Simulation summary

When the S primary knock-on atom (PKA) in molybdenum disulfide (MoS2) (2H stacking, CN = 3 (Mo), 150-atom cell, 0 K, cell parameters from r2SCAN+rVV10, launched about 3° from a bond line but away from the bonded atom, 98° off the nearest bond, 133° to c, miss distance 0.2 Å from the S atom 4.8 Å in front) is calculated with r2SCAN molecular dynamics (remark: not checked against measurements), the minimum recoil energy to leave any persistent lattice defect is 8.69 eV and the TDE for Frenkel pair production (PKA or any other atom) is 8.69 eV.

When the Sb primary knock-on atom (PKA) in gallium antimonide (GaSb) (F-43m) (144-atom cell, T = 0 K, struck atom bound to 4 Ga atoms, initial momentum tilted about 3° from [110] and 33° from the direction of a bonding partner, Sb atom 4.3 Å forward along the recoil axis at a lateral offset of 0.2 Å) is calculated with r2SCAN molecular dynamics (remark: not checked against measurements), the minimum recoil energy to leave any persistent lattice defect is 15.0 eV and the TDE for Frenkel pair production (PKA or any other atom) is 15.0 eV.

We ran r2SCAN molecular dynamics on a recoiling Si atom in SiO2 (α-quartz structure, bonded to 4 O, 180-atom cell at 0 K, kicked along [-0.41 0.18 0.24 -1], 51° from pointing at a bonded neighbour, on a line that passes 1.2 Å from the O atom 1.1 Å ahead) (remark: this method missed its lab check in oxides; may depend on what counts as a vacant site) and found that its TDE for Frenkel pair production (PKA or any other atom) is 37.4 eV.

When the Si primary knock-on atom (PKA) in disilicon dinitride oxide (Si2N2O) (sinoite structure, c < b < a, PKA with 3 N and 1 O nearest neighbours, 200 atoms at 0 K, launch direction [0.15 0.22 -1] lying 48° from the nearest bond, closest pass 0.8 Å to the N atom 3.1 Å ahead) is calculated with r2SCAN molecular dynamics (remark: this method missed its lab check in oxides; may depend on what counts as a vacant site), the TDE for Frenkel pair production (PKA or any other atom) is 59.0 eV.

We ran r2SCAN molecular dynamics on the Al primary knock-on atom (PKA) in aluminum fluoride (AlF3) (α-AlF3 structure, bonded to 6 F, 176-atom supercell at 0 K, recoil about 3° from [10-10] and 40° from the nearest bond direction, passing 1.1 Å from the F atom 1.4 Å ahead) (remark: not checked against measurements; a lower window of damage may have been missed) and found that its minimum recoil energy to leave any persistent lattice defect is 77.5 eV.

We ran r2SCAN molecular dynamics on the Sb primary knock-on atom (PKA) in antimony telluride (Sb2Te3) (tetradymite structure, recoil atom with 6 Te bonds, 140-atom supercell at 0 K, r2SCAN+rVV10 equilibrium lattice, kicked along [-0.07 1 -0.93 -0.04], 44° off the nearest bond, line of flight 2.0 Å from the Sb atom 3.8 Å ahead) (remark: not checked against measurements; may depend on what counts as a vacant site) and found that its TDE for Frenkel pair production (PKA or any other atom) is 9.52 eV.

When the Ga primary knock-on atom (PKA) in gallium nitride (GaN) (P6_3mc) (wurtzite (B4), 4-fold coordinated by N, 192-atom box at 0 K, initial momentum tilted about 3° from [0001] and 3° from the bond vector toward a neighbor, with the N atom 1.9 Å ahead lying 0.1 Å off the recoil axis) is calculated with r2SCAN molecular dynamics (remark: not checked against measurements), the minimum recoil energy to leave any persistent lattice defect is 41.0 eV and the TDE for Frenkel pair production (PKA or any other atom) is 41.0 eV.

When the B primary knock-on atom (PKA) in boron nitride (BN) (hexagonal BN structure, atom with 3 N neighbours, 192 atoms at 0 K, lattice from r2SCAN+rVV10, recoil direction [-1 0.31 0.69 0.57] (47° from a bond), passing 0.8 Å from the N atom 4.0 Å along the path) is calculated with r2SCAN molecular dynamics (remark: not checked against measurements), the minimum recoil energy to leave any persistent lattice defect is 41.0 eV and the TDE for Frenkel pair production (PKA or any other atom) is 41.0 eV.